First-principles data

formula & system & functional & remark & electronic energy of the post-reactive complex measured from the reactants at infinite separation [kJ/mol] \\
\hline
the aqueous cleavage of the Si-O bond of Si(OH)2F-OH by HF2⁻ with NH4⁺ & 3 further explicit waters, etchant at 1 mol/L, its parts already together, associative path & ωB97M-V/SMD//B3LYP-D4 & this method missed its lab check & -86.3 \\